## the gas-phase dissociative electron attachment e⁻ + WH2Cl3 → WH2Cl2 + Cl⁻
PBE0-D3(BJ)//ωB97X-D3(BJ) results
remark: not checked against measurements; a structure keeps a stray imaginary mode
thermochemical reaction threshold ΔE(0 K): 0.08 eV

## C11b MoSi2(110) / 4 atomic planes of bcc Ta(110) / C11b MoSi2(110) junction, layers given from bottom to top, coincidence supercell of 3:7:3 surface cells, strain ≤ 2.1%, close-packed directions rotated by 6° then 6° from one crystal to the next
r²SCAN results
remark: an idealized interface
interlayer spacing (between the lower MoSi2 and the Ta): 2.33 Å
shortest distance from Si atoms in the lower MoSi2 to Ta atoms in the tantalum layer: 2.63 angstrom
shortest distance from Mo atoms in the lower MoSi2 to Ta atoms in the tantalum layer: 2.73 angstrom

## F_Co defect 3.8 Å beneath the Co/Si-terminated (110) surface of CoSi2, F displaced from the lattice site after relaxation
r2SCAN+rVV10 on rescaled rev-vdW-DF2 geometries results
remark: the same calculation in rev-vdW-DF2 missed its lab check on pure metals
E_sub (F from HF(g) − ½ H2(g), Co to FM bulk Co): 2.34 eV

## antipolar orthorhombic Pbca ZrO2, lattice-matched to the polar phase's (001) plane under 0% biaxial strain, in its own preferred orientation by energy
r2SCAN+rVV10 results
crystal volume per cation-sublattice site: 33.58 Å3
average in-plane stress (positive = tensile, negative = compressive): -0.5 GPa

## a-InGaZnO4 (cooling rate 3 K/ps), O atom (neighbours Ga at 1.86 Å (which has 4 O), Zn at 1.98 Å (5 O), Ga at 2.09 Å (6 O), In at 2.39 Å (3 O); 3.49 Å from the defect) at an O vacancy (charge 0; the missing O was bonded to 1 In, 1 Ga and 2 Zn; nearest metals In at 1.5 Å, Ga at 1.8 Å, Zn at 2.2 Å, Zn at 2.7 Å and Ga at 3.5 Å)
r2SCAN with half a core hole results
remark: such values missed their lab check; a learned potential made the glass; includes a lasting rearrangement of the glass
change in oxygen K-edge X-ray absorption onset energy from that of the same atom without the defect: 0.13 eV
E_centroid(with defect) − E_centroid(without defect) for the same atom's O K-edge absorption: -0.10 eV

## adsorbed Si atom on RuAl(100) with Al termination, lowest-energy site at a coverage of 1.4 Si/nm²
rev-vdW-DF2 results
remark: this method missed its lab check on pure metals
adsorption energy (Si taken from solid Si, negative if exothermic): 0.15 eV

## the gas-phase dissociation SeH(SMe)⁻ → Se(SMe) + H⁻
ωB97M-V//ωB97X-D3(BJ) results
remark: not checked against measurements
fragmentation energy at 0 K: 2.62 eV

## elementary step *Al(N(CH3)2)(acac) → *Al(N(CH3)2) + *acac on the Al/Ni termination of NiAl(110), acac: acetylacetonate
rev-vdW-DF2 results
remark: this method missed its lab check
activation energy from the adsorbed reactant: 1.87 eV

## 4-atom niobium cluster on the (110) surface of tungsten, unreacted adsorbed state
GGA-PBEsol results
remark: the same calculation in r2SCAN+rVV10 missed its lab check
energy of the heaped or upright form less the flat-lying form: 2.63 eV

## CH2OH* → CH2* + OH* on Mo(111)
harmonic transition-state theory on r2SCAN+rVV10//rev-vdW-DF2 results
remark: the same calculation in rev-vdW-DF2 missed its lab check on barriers
log10 of the forward rate coefficient in s⁻¹ at 200 °C: 9.3
log10 of the forward rate coefficient in s⁻¹ at 300 °C: 10.0
log10 of the forward rate coefficient in s⁻¹ at 400 °C: 10.6
log10 k_b (s⁻¹ per site, unit coverages) at 300 °C: -3.2

## silicon (Si), F_i–C_Si, charge 0, spin 1/2, about Cs symmetry, nucleus: Si with 4 Si at 2.33 to 2.39 Å, 2.39 Å from the atom with the most spin, mean of 2 alike
PBEsol on HSE06 geometries results
remark: this charge is never the stable one; probably depends on the cell's size; the isotropic part lacks core polarization
isotropic part of the ²⁹Si hyperfine tensor: -37.8 MHz
axial spin-dipolar term b of the ²⁹Si A-tensor (A∥ = a_iso + 2b): -1.74 MHz

## HCl on hydroxylated β-Ga2O3(010) carrying 5.8 on-top and 5.8 bridging OH groups per square nanometre, adsorbed as the whole molecule, 0.73 per square nanometre
rev-vdW-DF2//r2SCAN+rVV10 results
remark: not checked against measurements; at best metastable, as a reacted form is lower in r2SCAN+rVV10
adsorption energy (negative if bound): -0.48 eV